First-principles data

According to RPBE//rev-vdW-DF2, the fragmentation of surface-bound Mo(NH)I3 into surface-bound MoI3 and NH on the (001) face of beta-Mo2N terminated by molybdenum and nitrogen (remark: the program warned about an electronic state; only an estimate, as no saddle converged) has a barrier height from the adsorbed reactant to the transition state of 1.28 eV.

According to rev-vdW-DF2, the surface reaction CHC_ads → C2_ads + H_ads on single-crystal Co(0001) (remark: this method missed its lab check) has a barrier height from the adsorbed reactant to the transition state of 1.22 eV.

At the rev-vdW-DF2 level, NH* → H* + N* on Si-terminated NbSi2(10-12) (remark: this method missed its lab check; the surface itself rearranges) shows a barrier height from the adsorbed reactant to the transition state of 1.41 eV.

According to RPBE//rev-vdW-DF2, the dissociation of adsorbed SiClCH3 into adsorbed CH3 and SiCl on the Si-terminated NiSi2(111) surface has a barrier height from the adsorbed reactant to the transition state of 1.35 eV.

At the r2SCAN+rVV10//rev-vdW-DF2 level, the reaction Ni(CH3NC(CH3)NCH2)(Me-amd)* → Ni(Me-amd)* + CH3NC(CH3)NCH2* on Ni-terminated δ-Ni2Si(100) (axes b < a < c) (Me-amd: N,N'-dimethylacetamidinate) (remark: the same calculation in rev-vdW-DF2 missed its lab check) shows a barrier height from the adsorbed reactant to the transition state of 0.45 eV.

According to r2SCAN+rVV10//rev-vdW-DF2, the reaction CH3CH(CH2)CH3* → CH3CH(CH)CH3* + H* on Al-terminated γ-TiAl(110) (remark: the same calculation in rev-vdW-DF2 missed its lab check; the slab's lower magnetic state isn't used) has a barrier height from the adsorbed reactant to the transition state of 0.72 eV.

According to rev-vdW-DF2, the reaction Mo((CH3)3CN)2(N(CH3)2)2* → Mo((CH3)3CN)2(N(CH3)2)* + N(CH3)2* on Mo(111) (remark: this method missed its lab check) has a barrier height from the adsorbed reactant to the transition state of 0.18 eV and an Ea,app (from the gas-phase reactant) of -4.60 eV.

At the rev-vdW-DF2 level, the surface reaction RhCl2_ads → RhCl_ads + Cl_ads on Rh(111) with 15.9 × 10¹⁴ cm⁻² of preadsorbed Si (1.01 nm² surface supercell) (remark: this method missed its lab check on clean surfaces' barriers; a bond is so stretched that an adsorbate may be little more than its pieces) shows a barrier height from the adsorbed reactant to the transition state of 0.33 eV.

According to optB88-vdW//rev-vdW-DF2, the dissociation of adsorbed PH2 into adsorbed PH and H on Ni/Si-terminated NiSi(010) (b < a < c setting) (remark: the same calculation in rev-vdW-DF2 missed its lab check) has a barrier height from the adsorbed reactant to the transition state of 0.25 eV.

At the rev-vdW-DF2 level, the surface reaction CHNH_ads → CNH_ads + H_ads on single-crystal W(110) (remark: this method missed its lab check) shows a barrier height from the adsorbed reactant to the transition state of 1.16 eV.

At the optB88-vdW//rev-vdW-DF2 level, the reaction Ru(acac)2(CO)2* → Ru(acac)(CO)2* + acac* on Ru(10-15) (acac: acetylacetonate) (remark: the same calculation in rev-vdW-DF2 missed its lab check; DFT didn't follow the whole path) shows a barrier height from the adsorbed reactant to the transition state of 0.03 eV and an Ea,app (from the gas-phase reactant) of -3.31 eV.

According to RPBE//rev-vdW-DF2, the cleavage of the acetylacetonate ligand from adsorbed Al(C2H5)(acac) on Al/Sc-terminated Al3Sc(111) (both fragments remaining adsorbed) (acac: acetylacetonate) (remark: the saddle has no imaginary mode on a rigid slab) has a barrier height from the adsorbed reactant to the transition state of 0.57 eV.

At the optB88-vdW//rev-vdW-DF2 level, the reaction CH3CCHCCH2* → CH2CCHCCH2* + H* on Si-terminated PtSi(011) (axes b < a < c) (remark: the same calculation in rev-vdW-DF2 missed its lab check) shows a barrier height from the adsorbed reactant to the transition state of 1.67 eV.

At the RPBE//rev-vdW-DF2 level, the surface reaction NHNH_ads → NHN_ads + H_ads on single-crystal Ir(111) shows a barrier height from the adsorbed reactant to the transition state of 0.89 eV and an Ea,app (from the gas-phase reactant) of -0.39 eV.

At the optB88-vdW//rev-vdW-DF2 level, the reaction SiHOC(CH3)(CHC(CH3)(O))* → acac* + SiH* on Si-terminated CoSi2(111) (acac: acetylacetonate) (remark: the same calculation in rev-vdW-DF2 missed its lab check; the barrier may be too low, as DFT didn't follow the whole path) shows a barrier height from the adsorbed reactant to the transition state of 1.05 eV.

According to rev-vdW-DF2, CH2N(ads) → CH2(ads) + N(ads) on Al-terminated θ-phase CuAl2(001) (remark: this method missed its lab check) has a barrier height from the adsorbed reactant to the transition state of 1.10 eV.

According to r2SCAN+rVV10//rev-vdW-DF2, AlH2(N(CH3)2)(ads) → AlH(N(CH3)2)(ads) + H(ads) on IrAl(110) (Al/Ir-terminated) (remark: the same calculation in rev-vdW-DF2 missed its lab check; a bond is so stretched that an adsorbate may be little more than its pieces) has a barrier height from the adsorbed reactant to the transition state of 0.15 eV.

At the RPBE//rev-vdW-DF2 level, dissociation of adsorbed CH3OH into CH2OH* and H* on Al-terminated RuAl(100) shows a barrier height from the adsorbed reactant to the transition state of 1.59 eV and an Ea,app (from the gas-phase reactant) of 1.29 eV.

At the rev-vdW-DF2 level, SiH2F(ads) → SiH2(ads) + F(ads) on tetragonal MoSi2(110) (Mo/Si termination) (remark: this method missed its lab check) shows a barrier height from the adsorbed reactant to the transition state of 0.89 eV.

According to optB88-vdW//rev-vdW-DF2, the dissociation of adsorbed AlH3(N(CH3)3) into adsorbed AlH3 and adsorbed N(CH3)3 on Al-terminated Al3Ta(110) (remark: the same calculation in rev-vdW-DF2 missed its lab check) has a barrier height from the adsorbed reactant to the transition state of 0.55 eV and an Ea,app (from the gas-phase reactant) of -0.98 eV.

At the RPBE//rev-vdW-DF2 level, the elementary step CH3CH(CH3)NC(CH3)NC(CH3)2O* + * → CH3CH(CH3)NC(CH3)N* + CH3C(CH3)O* on Cu(111) shows a barrier height from the adsorbed reactant to the transition state of 0.83 eV.

At the RPBE//rev-vdW-DF2 level, the surface reaction CH3NCH2CHN(CH2)CH3_ads → CH3N(CH2)CHCHNCH3_ads + H_ads on CoSi(100), Co/Si termination shows a barrier height from the adsorbed reactant to the transition state of 1.18 eV.

According to optB88-vdW//rev-vdW-DF2, the reaction Ti(N(CH3)2)(Cp)* → Ti(N(CH3)2)* + (Cp)* on Si-terminated TiSi(210) (axes b < c < a) (remark: the same calculation in rev-vdW-DF2 missed its lab check) has a barrier height from the adsorbed reactant to the transition state of 2.11 eV.

At the r2SCAN+rVV10//rev-vdW-DF2 level, CH3CH* → CH3* + CH* on Al/Co-terminated CoAl(110) (remark: the same calculation in rev-vdW-DF2 missed its lab check; the slab's lower magnetic state isn't used) shows a barrier height from the adsorbed reactant to the transition state of 1.27 eV.